Al9 Co3 Y2 (Cmcm) was studied in anisotropic Eliashberg theory in PBEsol, where its anisotropic Eliashberg T_c equals 0.0 K. Within anisotropic Eliashberg theory in PBEsol, B6 Li2 Sc1 Ti1 (P-6m2) is found to have an anisotropic Eliashberg T_c of 21.3 K.